First-principles data

crystal; symmetry; system; theory; remark; result
the reaction Hacac* → acac* + H* on Sc/Si-terminated ScSi(010) (axes c < a < b); -; Hacac: acetylacetone (enol), acac: acetylacetonate; harmonic transition-state theory on RPBE//rev-vdW-DF2; the program warned about an electronic state; "log10 of the forward rate constant in s⁻¹ at 200 °C 7.0; log10 of the forward rate constant in s⁻¹ at 300 °C 8.1; log10 of the forward rate constant in s⁻¹ at 400 °C 8.8; log10 of the site-normalized backward rate constant in s⁻¹ at unit coverages, 300 °C -0.4; common logarithm of the reaction probability per molecule striking the surface from the gas at 300 °C -0.1"
cubic RuAl; Pm-3m, cubic; -; r2SCAN meta-GGA; -; "average Bader charge of Ru -2.12 e; average Bader charge of Al 2.12 e"
gas-phase reaction InCl2(NHtBu) → InCl2(NH2) + Me2C=CH2; -; -; r2SCAN-D4//PBE0-D3(BJ); not checked against measurements; ΔH‡ (298 K), one step 234.5 kJ mol⁻¹
Y-doped wurtzite Al0.75Sc0.25N with Y on 12.5% of cation sites; -; stress-free, Al30Sc12Y6N48 SQS supercell, one configuration; r2SCAN+rVV10; -; "low-frequency dielectric constant for E ⊥ c, clamped cell 10.01; clamped static relative permittivity along the c axis 14.22"
NH2/NH-terminated amorphous Si3N4 (4.3 NH2/nm², 4.3 NH/nm²); -; "reaction [C2H2N3]* + HfCp(NMe2)3 → NMe2* + [C2H2N3]Hf(C5H5)(NMe2)2 (HfCp(NMe2)3 = (cyclopentadienyl)tris(dimethylamido)hafnium) at a full inhibitor layer of 1,2,4-triazole (bound by triazole + NH2* → C2H2N3* + NH3; 3.4 per nm²), 1.16 nm² surface unit cell"; HSE06-D3(BJ)//r2SCAN+rVV10; "not checked against measurements; from a constrained structure, not a true saddle; its edge-sharing tetrahedra may be unusually reactive; one patch of a glass that a learned potential made; the slab has a lower form"; "transition-state energy relative to the separated reactants 0.25 eV; reaction barrier from the adsorbed state 1.07 eV"
gaseous Mg(NEt2)(OH)⁻; -; doublet, anion of: (diethylamido)(hydroxo)magnesium; ωB97X-D3(BJ); -; "Mg–N interatomic distance 1.978 Å; Mg–O interatomic distance 1.884 Å; N–Mg–O angle 125 °"
tetragonal (P42/nmc) Hf0.5Zr0.5O2 with Ti on 12.5% of the cation sites; -; clamped to the polar phase's (001) plane at 0% biaxial strain, in its own lowest orientation, one quasi-random Hf14Zr14Ti4O64 cell; DFT (PBEsol); "not checked against measurements; the tetragonal cell is distorted, and is tetragonal only on average"; mean electronic dielectric constant 5.49
CrB-type VB; Cmcm; r2SCAN structure, axes c < a < b; DFT (PBEsol); -; "product of bulk resistivity and electron mean free path for current along a, with constant mean free path 17.3 ×10⁻¹⁶ Ω m²; ρλ along the b axis at constant λ 11.4 ×10⁻¹⁶ Ω m²; c-axis ρ₀λ figure of merit in the constant-mean-free-path approximation 11.4 ×10⁻¹⁶ Ω m²; ρ0λ from the directionally averaged conductivity in the constant-mean-free-path approximation 12.9 ×10⁻¹⁶ Ω m²"